| compound | case | method | remark | isotropic ⁶⁷Zn hyperfine coupling constant [MHz] | zinc-67 principal hyperfine parameter A of smallest magnitude [MHz] | principal ⁶⁷Zn hyperfine coupling constant of intermediate magnitude [MHz] | largest-magnitude principal value of the ⁶⁷Zn hyperfine tensor [MHz] |
|---|---|---|---|---|---|---|---|
| amorphous InGaZnO4 | Zn atom (neighbours O at 1.88, 1.95 and 2.01 Å; nearest metal In at 2.99 Å; 1.8 Å from the defect) at an O vacancy (charge +1; the missing O was bonded to 3 In and 1 Zn; nearest metals Zn at 1.8 Å, In at 2.0 Å, In at 2.3 Å, In at 2.5 Å and Ga at 3.6 Å) | HSE06 on r2SCAN geometries | not checked against measurements; a learned potential made the glass; the isotropic part lacks core polarization; this form is never the stable one in HSE06 | 151 | 143 | 145 | 165 |
| amorphous Ga-Zn-O with Ga:Zn = 1:5 | Zn atom (neighbours O at 1.86, 1.99, 2.05 and 2.11 Å; nearest metal Zn at 2.82 Å; 3.46 Å from the defect) at an O vacancy holding two H (charge +1; as two H on metals; the missing O was bonded to 2 Ga and 1 Zn; nearest metals Ga at 1.7 Å, Zn at 1.8 Å, Ga at 2.9 Å, Zn at 3.5 Å and Zn at 3.5 Å) | LAK on r2SCAN geometries | a learned potential made the glass; the isotropic part lacks core polarization; this form is never the stable one in HSE06 | -0.4 | -1.3 | -1.6 | 1.7 |
| amorphous InGaZnO_x (In/Ga/Zn molar ratio 1/3/6) | Zn atom (neighbours O at 1.89, 1.91, 2.12 and 2.15 Å; H at 1.71 Å; nearest metal Ga at 2.85 Å; 1.71 Å from the defect) at interstitial H (charge 0; as H on metal; nearest metals Zn at 1.7 Å, Zn at 1.7 Å, Ga at 2.5 Å, Zn at 2.9 Å and In at 3.4 Å) | r²SCAN | a learned potential made the glass; the structure isn't a minimum in HSE06; the isotropic part lacks core polarization; this form is never the stable one in HSE06 | -55.1 | -35.3 | -57.8 | -72.0 |
| amorphous Ga-Zn oxide (Ga:Zn = 1:2) | Zn atom (neighbours O at 1.94, 1.95 and 2.01 Å; nearest metal Zn at 2.90 Å; 3.78 Å from the defect) at an O vacancy holding one H (charge 0; as H on metal; the missing O was bonded to 1 Ga and 3 Zn; nearest metals Zn at 1.7 Å, Zn at 1.9 Å, Zn at 2.3 Å, Ga at 2.7 Å and Zn at 3.3 Å) | r²SCAN | not checked against measurements; a learned potential made the glass; the isotropic part lacks core polarization; this form is never the stable one in HSE06 | 122 | 116 | 118 | 132 |
| amorphous Ga-Zn oxide (Ga:Zn = 1:1) | Zn atom (neighbours O at 1.95, 1.97, 2.00 and 2.04 Å; nearest metal Ga at 2.97 Å; 2.4 Å from the defect) at an O vacancy holding one H (charge 0; as H on metal; the missing O was bonded to 2 Ga and 1 Zn; nearest metals Zn at 1.8 Å, Ga at 1.9 Å, Zn at 2.5 Å, Ga at 2.8 Å and Ga at 3.3 Å) | LAK on r2SCAN geometries | not checked against measurements; a learned potential made the glass; the isotropic part lacks core polarization; this form is never the stable one in HSE06 | 11.7 | 11.0 | 11.3 | 12.9 |